Calculations on ordered SnS₁.₅Se₀.₅ in P1̄ (biaxially strained by -2.4% in the (001) plane) with PBEsol0 yield a calculated smallest direct gap of 2.072 eV. Calculations on C₂₆H₁₆O₂ in P2₁/c (1 GPa) with HSE06+D3 yield a calculated smallest direct gap of 2.523 eV. Calculations on ordered Hf₀.₇₅Zr₀.₂₅O₂ in Amm2 (biaxially strained by +1% in the (001) plane) with r2SCAN meta-GGA yield a calculated smallest direct gap of 4.899 eV. With GLLB-SC, we obtain for chalcopyrite AgInS₂ in I4̄2d a calculated smallest direct gap of 1.508 eV. As measured, it has a band gap of 1.87 eV (chalcopyrite, direct). With r2SCAN+D3(BJ), we obtain for C₆H₁₈Si₂Po in C2/c a calculated smallest direct gap of 3.967 eV. With TPSS, we obtain for Pb₂SnO₄ in I4/mmm (12 GPa) a calculated smallest direct gap of 2.098 eV. With rMGGAC, we obtain for BeHg₃S₄ in P4̄3m (2 GPa) a calculated smallest direct gap of 1.589 eV. Calculations on AlSeF in C2/m with DSH yield a calculated smallest direct gap of 5.504 eV.